Within PBEsol with a finer k-mesh on r2SCAN+rVV10 geometries, a shorted FeCAP made of (001)-oriented Pca21 Hf0.5Zr0.5O2 and W(110) electrodes (8 cation planes thick, ordered alloy, bcc W strained to fit the film, abrupt single-domain model, polarization counted from cubic fluorite, with 1 O removed for each outermost cation at its top interface, at the bottom electrode) (remark: the same calculation in r2SCAN+rVV10 missed its lab check; includes any change in the interface's bonding) is found to have a change in the electron barrier on polarization switching (pointing away from the electrode minus toward it) of -0.47 eV.
Within RPBE on r2SCAN+rVV10 geometries, the Al(111)/w-Al0.67Sc0.33N(0001)/Al(111) capacitor in short circuit (8 cation planes thick, ordered alloy with zigzag chains of the rarer cation, fcc Al strained to fit the film, abrupt single-domain model, with 2/3 N added for each outermost cation at its top interface, at the bottom electrode) (remark: the same calculation in r2SCAN+rVV10 missed its lab check; an electrode reconstructed; includes any change in the interface's bonding) is found to have a change in the electron barrier on polarization switching (pointing away from the electrode minus toward it) of -0.08 eV.
a metal-ferroelectric-metal stack of (001)-oriented P4mm BaTiO3 and V(001) electrodes at zero bias (monodomain ferroelectric of 17 cation planes with TiO2 terminations, bcc vanadium epitaxially strained to it, atomically sharp interfaces) was studied in PBEsol with a finer k-mesh on r2SCAN+rVV10 geometries (remark: the same calculation in r2SCAN+rVV10 missed its lab check; the electrode is strained by up to 5.9%; carriers spilled into the film in r2SCAN+rVV10, so barriers and fields reflect a pinned band edge, not the interface; includes any change in the interface's bonding), where its change in the electron barrier on polarization switching (pointing away from the electrode minus toward it) equals 0.20 eV.
a shorted FeCAP made of (001)-oriented Pca21 Hf0.5Zr0.5O2 and (100)-oriented, oxygen-terminated IrO2 electrodes (8 cation planes thick, ordered alloy, rutile IrO2 strained to fit the film, abrupt single-domain model, polarization counted from cubic fluorite) was studied in spin-polarized r2SCAN+rVV10 on geometries relaxed without spin (remark: the same calculation in r2SCAN+rVV10 missed its lab check; includes any change in the interface's bonding), where its change in the electron barrier on polarization switching (pointing away from the electrode minus toward it) equals 1.77 eV.
the Co(0001)/w-GaN(0001)/Co(0001) junction in short circuit (8 cation planes thick, hcp Co strained to fit the film, abrupt single-domain model) was studied in PBEsol with a finer k-mesh on r2SCAN+rVV10 geometries (remark: the same calculation in r2SCAN+rVV10 missed its lab check; an electrode reconstructed; includes any change in the interface's bonding), where its change in the electron barrier on polarization switching (pointing away from the electrode minus toward it) equals -0.44 eV.
Within RPBE on r2SCAN+rVV10 geometries, a short-circuited HfN(111)/GaN(0001)/HfN(111) capacitor with a wurtzite film and Hf-terminated electrodes (film: 8 cation layers, single domain, electrodes: rock-salt HfN strained to film) (remark: the same calculation in r2SCAN+rVV10 missed its lab check; an interface reacted; a band edge is near the Fermi level in r2SCAN+rVV10, so carriers may spill into the film; includes any change in the interface's bonding) is found to have a change in the electron barrier on polarization switching (pointing away from the electrode minus toward it) of 1.14 eV.
a metal-ferroelectric-metal stack of (001)-oriented P4mm PbTiO3 and Pt(001) electrodes at zero bias (17 cation planes thick, ending in TiO2, fcc Pt strained to fit the film, abrupt single-domain model, with Sn in place of all the outermost cations at its top interface, at the bottom electrode) was studied in LDA on r2SCAN+rVV10 geometries (remark: the same calculation in r2SCAN+rVV10 missed its lab check; carriers spilled into the film in r2SCAN+rVV10, so barriers and fields reflect a pinned band edge, not the interface; includes any change in the interface's bonding), where its change in the electron barrier on polarization switching (pointing away from the electrode minus toward it) equals 0.65 eV.
a shorted capacitor of tetragonal (P4mm) BaTiO3 (001) between Co-ended CoAl(001) electrodes (17 cation planes thick, ending in TiO2, CsCl-type CoAl strained to fit the film, abrupt single-domain model) was studied in LDA on r2SCAN+rVV10 geometries (remark: the same calculation in r2SCAN+rVV10 missed its lab check; carriers spilled into the film in r2SCAN+rVV10, so barriers and fields reflect a pinned band edge, not the interface; includes any change in the interface's bonding), where its change in the electron barrier on polarization switching (pointing away from the electrode minus toward it) equals 0.58 eV.
Within TASK on r2SCAN+rVV10 geometries, a shorted capacitor of tetragonal (P4mm) BaTiO3 (001) between TiC(001) electrodes (17 cation planes thick, ending in TiO2, rock-salt TiC strained to fit the film, abrupt single-domain model) (remark: the same calculation in r2SCAN+rVV10 missed its lab check; the electrode is strained by up to 8.2%; carriers spilled into the film in r2SCAN+rVV10, so barriers and fields reflect a pinned band edge, not the interface; includes any change in the interface's bonding) is found to have a change in the electron barrier on polarization switching (pointing away from the electrode minus toward it) of 0.90 eV.
Within PBEsol with a finer k-mesh on r2SCAN+rVV10 geometries, a shorted capacitor of polar (Pca21) Hf0.5Zr0.5O2 (111) between Ru(0001) electrodes (6 cation planes thick, ordered alloy, hcp Ru strained to fit the film, abrupt single-domain model, polarization counted from cubic fluorite, with 1/2 O added and 1/2 H added for each outermost cation at its top interface, at the top electrode) (remark: the same calculation in r2SCAN+rVV10 missed its lab check; includes any change in the interface's bonding) is found to have a change in the electron barrier on polarization switching (pointing away from the electrode minus toward it) of -0.26 eV.
a shorted MIM structure with rhodium-terminated RhAl(001) plates and a (001)-oriented P4mm PbTiO3 insulator (ferroelectric thickness 17 cation layers, TiO2 terminal planes, CsCl-structure RhAl contacts strained to match the film, ideally abrupt interfaces, one domain) was studied in RPBE on r2SCAN+rVV10 geometries (remark: the same calculation in r2SCAN+rVV10 missed its lab check; the electrode is strained by up to 7.8%; carriers spilled into the film in r2SCAN+rVV10, so barriers and fields reflect a pinned band edge, not the interface; includes any change in the interface's bonding), where its change in the electron barrier on polarization switching (pointing away from the electrode minus toward it) equals 0.99 eV.
a shorted MIM structure with iridium-terminated IrAl(001) plates and a (001)-oriented P4mm PbTiO3 insulator (ferroelectric thickness 17 cation layers, PbO terminal planes, CsCl-structure IrAl contacts strained to match the film, ideally abrupt interfaces, one domain) was studied in LDA on r2SCAN+rVV10 geometries (remark: the same calculation in r2SCAN+rVV10 missed its lab check; the electrode is strained by up to 8.3%; sensitive to the k-mesh; includes any change in the interface's bonding), where its change in the electron barrier on polarization switching (pointing away from the electrode minus toward it) equals 0.06 eV.
a shorted capacitor of polar (Pca21) Hf0.5Zr0.5O2 (001) between Si-ended CoSi2(001) electrodes (10 cation planes thick, ordered alloy, fluorite-type CoSi2 strained to fit the film, abrupt single-domain model, polarization counted from cubic fluorite) was studied in PBEsol on r2SCAN+rVV10 geometries (remark: the same calculation in r2SCAN+rVV10 missed its lab check; the electrode is strained by up to 5.1%; includes any change in the interface's bonding), where its change in the electron barrier on polarization switching (pointing away from the electrode minus toward it) equals 0.03 eV.
Within LDA on r2SCAN+rVV10 geometries, a shorted capacitor of wurtzite ZnO (0001) between N-ended NbN(111) electrodes (8 cation planes thick, rock-salt NbN strained to fit the film, abrupt single-domain model) (remark: the same calculation in r2SCAN+rVV10 missed its lab check; an electrode reconstructed; sensitive to the k-mesh; carriers spilled into the film in r2SCAN+rVV10, so barriers and fields reflect a pinned band edge, not the interface; includes any change in the interface's bonding) is found to have a change in the electron barrier on polarization switching (pointing away from the electrode minus toward it) of -0.52 eV.
Within RPBE on r2SCAN+rVV10 geometries, a shorted FeCAP made of (001)-oriented Pca21 ZrO2 and Al(111) electrodes (8 cation layers thick, fcc Al strained to match the film, abrupt interfaces, single domain, polarization referenced to cubic fluorite) (remark: the same calculation in r2SCAN+rVV10 missed its lab check; the electrode is strained by up to 6.5%; includes any change in the interface's bonding) is found to have a change in the electron barrier on polarization switching (pointing away from the electrode minus toward it) of -0.07 eV.
a shorted capacitor of wurtzite AlN (0001) between Pt(111) electrodes (6 cation planes thick, fcc Pt strained to fit the film, abrupt single-domain model) was studied in LDA on r2SCAN+rVV10 geometries (remark: the same calculation in r2SCAN+rVV10 missed its lab check; the film is so thin that its interfaces distort its middle; an electrode reconstructed; includes any change in the interface's bonding), where its change in the electron barrier on polarization switching (pointing away from the electrode minus toward it) equals 0.02 eV.
a short-circuited TiN(111)/Al0.67Sc0.33N(0001)/TiN(111) capacitor with a wurtzite film and Ti-terminated electrodes (8 cation planes thick, ordered alloy with zigzag chains of the rarer cation, rock-salt TiN strained to fit the film, abrupt single-domain model, with 2/3 N added for each outermost cation at its top interface, at the bottom electrode) was studied in r2SCAN+rVV10 (remark: this method missed its lab check; the electrode is strained by up to 5.6%; an electrode reconstructed; includes any change in the interface's bonding), where its change in the electron barrier on polarization switching (pointing away from the electrode minus toward it) equals -1.08 eV, its change in the electron barrier on polarization switching (pointing away from the electrode minus toward it, scaled to a thick film) equals -1.04 eV and its effective screening length equals -0.043 Å.
a shorted capacitor of wurtzite AlN (0001) between SrO-ended SrRuO3(001) electrodes (8 cation planes thick, cubic perovskite SrRuO3 strained to fit the film, abrupt single-domain model) was studied in PBEsol on r2SCAN+rVV10 geometries (remark: the same calculation in r2SCAN+rVV10 missed its lab check; an electrode reconstructed; carriers spilled into the film in r2SCAN+rVV10, so barriers and fields reflect a pinned band edge, not the interface; includes any change in the interface's bonding), where its change in the electron barrier on polarization switching (pointing away from the electrode minus toward it) equals 4.50 eV.
tetragonal (P4mm) BaTiO3(001) sandwiched between RuO2-terminated SrRuO3(001) electrodes under short-circuit conditions (17 cation planes thick, ending in BaO, cubic perovskite SrRuO3 strained to fit the film, abrupt single-domain model, with Ca in place of all the outermost cations at its top interface, at the bottom electrode) was studied in PBEsol on r2SCAN+rVV10 geometries (remark: the same calculation in r2SCAN+rVV10 missed its lab check; sensitive to spin; a band edge may be pinned at the Fermi level; a band edge is near the Fermi level in r2SCAN+rVV10, so carriers may spill into the film; includes any change in the interface's bonding), where its change in the electron barrier on polarization switching (pointing away from the electrode minus toward it) equals 0.73 eV.
Within PBEsol with a finer k-mesh on r2SCAN+rVV10 geometries, a metal-ferroelectric-metal stack of (001)-oriented P4mm KNbO3 and Al(001) electrodes at zero bias (16 cation planes thick, ending in NbO2 below and KO above, fcc Al strained to fit the film, abrupt single-domain model, at the top electrode) (remark: the same calculation in r2SCAN+rVV10 missed its lab check; an electrode reconstructed; sensitive to the k-mesh; carriers spilled into the film in r2SCAN+rVV10, so barriers and fields reflect a pinned band edge, not the interface; includes any change in the interface's bonding) is found to have a change in the electron barrier on polarization switching (pointing away from the electrode minus toward it) of 0.34 eV.
Within LDA on r2SCAN+rVV10 geometries, a shorted capacitor of tetragonal (P4mm) PbZr0.5Ti0.5O3 (001) between Cu(001) electrodes (17 cation planes thick, ending in (Zr,Ti)O2, ordered alloy, fcc Cu strained to fit the film, abrupt single-domain model) (remark: the same calculation in r2SCAN+rVV10 missed its lab check; a band edge may be pinned at the Fermi level; includes any change in the interface's bonding) is found to have a change in the electron barrier on polarization switching (pointing away from the electrode minus toward it) of 1.03 eV.
a short-circuited NbN(111)/Al0.75Y0.25N(0001)/NbN(111) capacitor with a wurtzite film and Nb-terminated electrodes (tFE = 8 cation layers, ordered alloy (minority-cation zigzag chains), B1-NbN strained to match the FE, single domain, abrupt electrode/FE interfaces) was studied in RPBE on r2SCAN+rVV10 geometries (remark: the same calculation in r2SCAN+rVV10 missed its lab check; the electrode is strained by up to 7.4%; an electrode reconstructed; includes any change in the interface's bonding), where its change in the electron barrier on polarization switching (pointing away from the electrode minus toward it) equals -0.29 eV.
a shorted FeCAP made of (111)-oriented Pca21 Hf0.5Zr0.5O2 and (0001)-oriented, molybdenum-terminated MoN electrodes (idealized single-domain stack with sharp interfaces, ordered alloy film of 6 cation planes, its in-plane lattice imposed on MoN (NiAs prototype), polarization taken as the change from cubic fluorite) was studied in PBEsol with a finer k-mesh on r2SCAN+rVV10 geometries (remark: the same calculation in r2SCAN+rVV10 missed its lab check; the electrode is strained by up to 5.4%; includes any change in the interface's bonding), where its change in the electron barrier on polarization switching (pointing away from the electrode minus toward it) equals 0.25 eV.
a shorted capacitor of wurtzite Al0.86Sc0.14N (0001) between Mo(111) electrodes (8 cation planes thick, ordered alloy with zigzag chains of the rarer cation, bcc Mo strained to fit the film, abrupt single-domain model) was studied in PBEsol on r2SCAN+rVV10 geometries (remark: the same calculation in r2SCAN+rVV10 missed its lab check; the electrode is strained by up to 5.8%; includes any change in the interface's bonding), where its change in the electron barrier on polarization switching (pointing away from the electrode minus toward it) equals 0.24 eV.